Computed values

Formula & Space group & Functional & Result \\
\hline
GaAuSe$_{2}$ & P4$_{2}$/m & r²SCAN+D3(BJ)+SOC & volume 28.5 Å³ per atom \\
Ti$_{2}$VSe$_{4}$Te$_{2}$ & C2/m & r²SCAN+rVV10 & mean distance from the Ti site to its 6 nearest neighbours 2.613 Å \\
C$_{2}$HgN$_{2}$Te$_{2}$ & P2$_{1}$/c & evGW@r²SCAN & computed smallest direct gap 3.987 eV \\
AgAlSiS4 & I-4 & N12 & bulk modulus 42 GPa \\